Simulation summary

PBEsol, with HSE06's band energies run on HgBeTe2 (I-42d) (remark: not converged) finished: electron mobility along the c axis of a tetragonal, trigonal or hexagonal crystal = 370 cm2/V·s